At the DSH level, C4Br4S3 (space group P-1) (+1.5% biaxial strain in the (010) plane) shows a computed VBM–CBM gap of 4.1 eV.
At the rMS-RPBEl level, CsCl-type yttrium monoantimonide (space group No. 221) (remark: doubtful) shows a mean carrier speed at the Fermi energy of 3.624 10⁵ m/s.